Computed values

Calculations on Sc on Ga's site next to a vacancy of N in wurtzite GaN (space group P63mc) (charge +2, spin 1/2, about Cs symmetry, nucleus: Ga with 3 N at 1.88 to 1.89 Å, 3.35 Å from the atom with the most spin) with r2SCAN on HSE06 geometries (remark: the isotropic part lacks core polarization; in a test radical the isotropic part was over 25% off the all-electron value) yield an isotropic ⁶⁹Ga hyperfine coupling a of -34.6 MHz and an axial ⁶⁹Ga hyperfine coupling b (A∥ = a + 2b) of 19.2 MHz.
With PBEsol on HSE06 geometries, we obtain for O-site S paired with O-site N in beta-Ga$_2$O$_3$ (space group C2/m, #12) (charge 0, spin 1/2, on the O site with 3 Ga at a mean 1.91 Å and the O site with 3 Ga at a mean 1.87 Å, about C1 symmetry, nucleus: Ga with 3 O at 1.84 to 1.87 Å and 1 N at 1.89 Å, 1.89 Å from the atom with the most spin) (remark: this charge is never the stable one; the isotropic part lacks core polarization) an isotropic ⁶⁹Ga hyperfine coupling a of -106 MHz and an axial ⁶⁹Ga hyperfine coupling b (A∥ = a + 2b) of 2.79 MHz.
Calculations on As-site Te paired with an As-on-Ga antisite defect in cubic GaAs (charge 0, spin 1/2, about C3v symmetry, nucleus: Ga with 4 As at 2.44 to 2.45 Å, 7.13 Å from the atom with the most spin, mean of 3 alike) with r2SCAN on HSE06 geometries (remark: rough, as it's sensitive to the k-mesh; the isotropic part lacks core polarization; in a test radical the isotropic part was over 25% off the all-electron value) yield an isotropic ⁶⁹Ga hyperfine coupling a of 32.0 MHz and an axial ⁶⁹Ga hyperfine coupling b (A∥ = a + 2b) of 1.57 MHz.